First-principles data

SnK$_{8}$Si$_{3}$O$_{12}$ in Pm, No. 6 / GGA-PBEsol (remark: doubtful: the cell and its end members may not have kept one structure) / energy of mixing from K2SnO3 and K2SiO3 in the Pnma structure 35.28 meV/atom